DFT results

| formula | space group | functional | remark | K3NaAu2As2–Cs3NaAu2As2 mixing energy (Pm endmembers as reference) [meV/atom] |
|---|---|---|---|---|
| ordered Cs0.5KNa0.5AuAs | Pm, no. 6 | AM05 | doubtful: it includes the strain energy of another functional's geometry | 13.38 |